Computed values

According to RPBE//r²SCAN+rVV10, the reaction I* + H* → HI(g) (recombinative desorption) at two bonded surface atoms (Ge-I and Sn-H) on H-covered Ge(110) surface, apart from the reacting sites (1.36 nm² surface cell) (remark: not checked against measurements) has an energy of reaction to the separated products of 1.01 eV, a reaction energy with products still adsorbed of 1.18 eV and a desorption energy E_des (gaseous product) of -0.17 eV.
According to LAK on r²SCAN geometries, an O vacancy holding one H (charge 0; as H on metal; the missing O was bonded to 2 In and 1 Ga; nearest metals Ga at 2.0 Å, In at 2.0 Å, In at 2.1 Å, In at 3.7 Å and Ga at 3.7 Å) in amorphous In-Ga-O with In:Ga = 1:1 (remark: not checked against measurements; a learned potential made the glass; it may ionize in a larger cell; this form is never the stable one in HSE06) has an In, Ga and H hyperfine-induced ESR width (SD of the full spectrum about its centre) of 124.0 mT, an rms width of the whole ESR spectrum from In, Ga and H hyperfine coupling with the dominant nucleus omitted of 28.9 mT and a spin participation ratio (as a fraction of a cell of about 180 atoms) of 0.027.
At the ωB97M-V/SMD//B3LYP-D4 level, the bond-cleaving attack of HF, accompanied by H3PO4, on the Si–N bond of the Si3N4 cluster model Si(NH2)(OH)2-NHSiH3 in water (3 extra explicit H2O, [preassociated etchant] = 1 M, associative mechanism) (remark: this method missed its lab check; no saddle was found, so a constrained structure stands in for it) shows a TS6 electronic energy relative to separated reactants (Si-N bond breaking) of -104.4 kJ/mol.
At the r²SCAN+rVV10 level, layered hexagonal phase of AlN containing magnesium at 16.7% and titanium at 16.7% of the cation sites, constrained to stay flat (film constrained in plane to the (0001) net of the wurtzite phase, equibiaxial strain +2%, alloy modeled by one Al32Mg8Ti8N48 SQS) shows an effective CN of Al of 4.0, a d_mean(Al), bond length of 1.893 angstrom, an effective CN of Mg of 4.5, a d_mean(Mg), bond length of 2.025 angstrom, an effective CN of Ti of 4.3 and a d_mean(Ti), bond length of 1.936 angstrom.
At the DFT-r2SCAN level, Al on Hf's site next to S on O's site in monoclinic HfO2 (space group P21/c) (charge +3, on the O site with 3 Hf at 2.04 to 2.14 Å) shows a net Bader charge of one hafnium atom located 3.7 Å from the center of the defect, for the higher-valued of 2 kinds of site there of 2.68 e, a Q_O (Bader, single atom at r = 3.8 Å from the defect centre) of -1.36 e and a Q_O (Bader, single atom at r = 5.6 Å from the defect centre) of -1.32 e.
According to r²SCAN+rVV10, rutile-phase TiO2 containing 2 In in place of Ti and 1 vacant O site per 24 formula units (space group P1, lowest-energy configuration sampled, fully relaxed at zero pressure, a ≤ b in the parent rutile frame) (remark: not checked against measurements; the rutile cell can't hold a distortion that may lower it; undoped rutile TiO2 comes out much too soft; includes local shifts around the defects) has a mean Ti polar displacement along the a axis of 0.003 angstrom, a polar displacement parallel to b averaged over titanium sites of 0.004 angstrom and a c component of the average Ti polar displacement of 0.007 angstrom.
According to r²SCAN+rVV10, (0001)-oriented wurtzite Al0.67Sc0.33N between short-circuited titanium-terminated TiN(111) electrodes (8 cation planes thick, ordered alloy with zigzag chains of the rarer cation, rock-salt TiN strained to fit the film, single domain, with In in place of all the outermost cations at its top interface, polarized away from the top interface, planes counted from the interface that the polarization points away from) (remark: not checked against measurements; the electrode is strained by up to 5.6%; an interface reacted) has a cation ⟨q_Bader⟩ in cation layer 7 of 2.22 e and a cation ⟨q_Bader⟩ in cation layer 8 of 1.76 e.
At the transition-state theory with Eckart tunneling on PW6B95-D3(BJ)//ωB97X-D3(BJ) level, the exchange reaction WOF4(g) + SiH2I2(g) → WOF3I(g) + SiH2FI(g) (remark: not checked against measurements) shows a log10 of the high-pressure-limit rate constant (cm³ molecule⁻¹ s⁻¹) at 100 °C of -21.4, a log10 of the high-pressure-limit rate constant (cm³ molecule⁻¹ s⁻¹) at 200 °C of -20.0, a log10 of the high-pressure-limit rate constant (cm³ molecule⁻¹ s⁻¹) at 300 °C of -19.1 and a log10 of the high-pressure-limit rate constant (cm³ molecule⁻¹ s⁻¹) at 400 °C of -18.4.